## TaHfN3 [Pba2, orthorhombic]
DFT-r2SCAN results
formation energy: -1.58 eV/atom